First-principles data

Q: What does transition-state theory on rev-vdW-DF2//r²SCAN+rVV10 give for the reaction O-Mn(C5H5)* + H2S → O-Mn(SH)* + CpH (co-reactant's ligand exchange; following O-H* + MnCp2 → O-Mn(C5H5)* + CpH; the grafted Mn is bonded to one O and one OH of the surface) on α-cristobalite SiO2(101) with 4.9 single silanols per nm² (1.63 nm² cell) (remark: r2SCAN+rVV10 missed its lab check on barriers; the reference surface isn't in its lowest form; the reference surface relaxed to a lower form)?
A: The log₁₀ of the first-order rate constant for reaction from the adsorbed state, in s⁻¹, at 300 °C is 9.8 and the log₁₀ of the first-order rate constant for reaction from the adsorbed state, in s⁻¹, at 400 °C is 10.2.